Calculated properties

Compound  Functional  Magnetic moment per atom [μB per atom]
half-Heusler CoNbGe  DFT-r2SCAN  0.00